We ran DFT (PBE) on Fe₂CoPd (#44) (in the Fe₂CoNi lattice) and found that its near-Fermi-level density of states (DOS, window half-width ≈ 0.2 eV) is 1.023 states/eV per atom, its ⟨vF⟩ is 2.579 10⁵ m/s, its spin polarization P close to the Fermi level is -38.96 % and its highest spin magnetic moment among all atomic sites is 2.488 μB. We ran DFT (LDA) on HfZrNbS₆ (#156) (ε_biax = +2.4% in the (0001) plane, all other strains zero) and found that its near-Fermi-level density of states (DOS, window half-width ≈ 0.2 eV) is 0.323 states/eV per atom. We ran GFN1-xTB (tight binding) on Ti2SeS (Pmm2) (+3.6% biaxial strain in the (010) plane, other dimensions held) and found that its near-Fermi-level density of states (DOS, window half-width ≈ 0.2 eV) is 3.559 states/eV per atom, its ⟨vF⟩ is 0.343 10⁵ m/s, its energy relative to the unstrained structure is 30.30 meV per atom and its mean biaxial stress (tension positive) is 6.355 GPa. When FePtB (#69) is calculated with PW91, the near-Fermi-level density of states (DOS, window half-width ≈ 0.2 eV) is 0.620 states/eV per atom, the spin polarization P close to the Fermi level is -34.80 % and the highest spin magnetic moment among all atomic sites is 2.408 μB. When Ir₂RhNiAl₄ (#99) (ε_biax = +2.25% in the (001) plane, all other strains zero) is calculated with DFT (PBE), the near-Fermi-level density of states (DOS, window half-width ≈ 0.2 eV) is 0.417 states/eV per atom, the energy relative to the unstrained structure is 16.85 meV per atom and the mean biaxial stress (tension positive) is 8.681 GPa. When CuAl₄ (#68) is calculated with DFT (PBE), the near-Fermi-level density of states (DOS, window half-width ≈ 0.2 eV) is 0.346 states/eV per atom. We ran DFT (PBE) on RbSe₄I (#216) and found that its near-Fermi-level density of states (DOS, window half-width ≈ 0.2 eV) is 1.680 states/eV per atom. We ran DFT (r2SCAN) on BaCrS₂ (#129) (remark: doubtful) and found that its near-Fermi-level density of states (DOS, window half-width ≈ 0.2 eV) is 0.124 states/eV per atom and its spin polarization P close to the Fermi level is 97.84 %. When NiAs-type TiS (uniaxially strained by +1.5% along [11-20]) is calculated with vdW-DF-C09, the near-Fermi-level density of states (DOS, window half-width ≈ 0.2 eV) is 0.558 states/eV per atom, the energy relative to the unstrained structure is 1.545 meV per atom and the uniaxial stress (tension positive) is 2.317 GPa. We ran DFT (PBE) on LiNbSO (#25) (uniaxially strained by -0.8% along [100]) and found that its near-Fermi-level density of states (DOS, window half-width ≈ 0.2 eV) is 0.308 states/eV per atom, its ⟨vF⟩ is 2.845 10⁵ m/s, its energy relative to the unstrained structure is 0.461 meV per atom and its uniaxial stress (tension positive) is -1.051 GPa. When Mg3In (Pm-3m) (on the lattice of Ag3In) is calculated with DFT (LDA), the near-Fermi-level density of states (DOS, window half-width ≈ 0.2 eV) is 0.350 states/eV per atom and the ⟨vF⟩ is 10.03 10⁵ m/s. We ran DFT (PBE) on W₃Re (#10) and found that its near-Fermi-level density of states (DOS, window half-width ≈ 0.2 eV) is 0.727 states/eV per atom, its ⟨vF⟩ is 5.969 10⁵ m/s, its Hill-averaged shear modulus GH is 145.6 GPa, its E_Hill is 378.7 GPa, its polycrystalline Poisson's ratio ν (Hill average) is 0.301 and its polycrystalline longitudinal sound velocity is 5.143 km s⁻¹. We ran DFT (PBE) on HfZr2C3 (I4/mmm) (on the lattice of HfTa2C3) and found that its near-Fermi-level density of states (DOS, window half-width ≈ 0.2 eV) is 0.135 states/eV per atom, its Drude plasma energy ħω_p averaged over directions is 3.159 eV, its bare in-plane plasma frequency ωp,ab is 3.136 eV, its c-axis unscreened plasma energy is 3.206 eV, its (ρλ)_avg over directions is 31.70 10⁻¹⁶ Ω m² and its ρλ perpendicular to the c-axis is 31.91 10⁻¹⁶ Ω m². When BiTaAs₂Cl₂ (#187) is calculated with r2SCAN+rVV10, the near-Fermi-level density of states (DOS, window half-width ≈ 0.2 eV) is 0.487 states/eV per atom. We ran DFT (PBE) on Co₃Au₃Sn₂ (#166) (remark: doubtful: it relaxed to a cell whose proportions differ from the given one's by over 8%) and found that its near-Fermi-level density of states (DOS, window half-width ≈ 0.2 eV) is 0.800 states/eV per atom, its spin polarization P close to the Fermi level is -45.73 % and its highest spin magnetic moment among all atomic sites is 1.757 μB. We ran DFT (PBEsol) on ScTaPd₆ (#123) (uniaxially strained by -1.5% along [110]) (remark: doubtful) and found that its near-Fermi-level density of states (DOS, window half-width ≈ 0.2 eV) is 0.227 states/eV per atom. We ran DFT (PBEsol) on Si₅Ge₄Sn (#160) and found that its near-Fermi-level density of states (DOS, window half-width ≈ 0.2 eV) is 0.098 states/eV per atom. When CoAgSi2 (Pmn21) is calculated with DFT (PBEsol), the near-Fermi-level density of states (DOS, window half-width ≈ 0.2 eV) is 0.399 states/eV per atom. We ran rVV10 on TaNb3CN3 (Pmm2) and found that its near-Fermi-level density of states (DOS, window half-width ≈ 0.2 eV) is 0.373 states/eV per atom. We ran RPBE on Cu3Au-type LiAu₃ (remark: doubtful) and found that its near-Fermi-level density of states (DOS, window half-width ≈ 0.2 eV) is 0.337 states/eV per atom and its ⟨vF⟩ is 7.920 10⁵ m/s. We ran PBE+U on LuYIn₂ (#225) and found that its near-Fermi-level density of states (DOS, window half-width ≈ 0.2 eV) is 0.609 states/eV per atom and its ⟨vF⟩ is 4.427 10⁵ m/s. When NbPtSe₄ (#10) (P = 8 GPa) is calculated with DFT (LDA), the near-Fermi-level density of states (DOS, window half-width ≈ 0.2 eV) is 0.634 states/eV per atom. We ran WC on fluorite-type CoSi₂ ((001) biaxial strain, ε = +1.6%) and found that its near-Fermi-level density of states (DOS, window half-width ≈ 0.2 eV) is 0.347 states/eV per atom and its ⟨vF⟩ is 7.349 10⁵ m/s. We ran DFT (r2SCAN) on VTiCN (R3m) and found that its near-Fermi-level density of states (DOS, window half-width ≈ 0.2 eV) is 0.387 states/eV per atom and its ⟨vF⟩ is 4.606 10⁵ m/s. We ran DFT (PBEsol) on Ni₂Cu₅ (#166) ((0001) biaxial strain, ε = -1.2%) and found that its near-Fermi-level density of states (DOS, window half-width ≈ 0.2 eV) is 0.515 states/eV per atom. When NbS₂ (#166) is calculated with optB88-vdW, the near-Fermi-level density of states (DOS, window half-width ≈ 0.2 eV) is 0.637 states/eV per atom, the ⟨vF⟩ is 4.105 10⁵ m/s, the Drude plasma energy ħω_p averaged over directions is 4.203 eV, the bare in-plane plasma frequency ωp,ab is 5.058 eV, the c-axis unscreened plasma energy is 1.348 eV and the (ρλ)_avg over directions is 13.26 10⁻¹⁶ Ω m². We ran rSCAN on BaAu₅ (#191) (remark: doubtful: the k-mesh, or the interpolation on it, may be too coarse) and found that its near-Fermi-level density of states (DOS, window half-width ≈ 0.2 eV) is 0.462 states/eV per atom. We ran DFT (PBE) on BaLaSn₂O₆ (#155) (P = 3 GPa) and found that its near-Fermi-level density of states (DOS, window half-width ≈ 0.2 eV) is 0.106 states/eV per atom. When ReSSe (#164) is calculated with DFT (r2SCAN), the near-Fermi-level density of states (DOS, window half-width ≈ 0.2 eV) is 0.641 states/eV per atom. We ran vdW-DF2 on Cr3Si (Fm-3m) (remark: doubtful) and found that its near-Fermi-level density of states (DOS, window half-width ≈ 0.2 eV) is 0.685 states/eV per atom, its ⟨vF⟩ is 2.685 10⁵ m/s, its spin polarization P close to the Fermi level is -24.37 % and its highest spin magnetic moment among all atomic sites is 1.298 μB. When Ag2BaSnS4 (C2/m) (on the lattice of Ag2PbSnS4) is calculated with DFT (LDA) (remark: doubtful), the near-Fermi-level density of states (DOS, window half-width ≈ 0.2 eV) is 0.336 states/eV per atom. We ran DFT (PBEsol) on CoPdSi₂ (#4) ((100) biaxial strain, ε = +1%) and found that its near-Fermi-level density of states (DOS, window half-width ≈ 0.2 eV) is 0.425 states/eV per atom, its energy relative to the unstrained structure is 1.789 meV per atom and its mean biaxial stress (tension positive) is 2.379 GPa.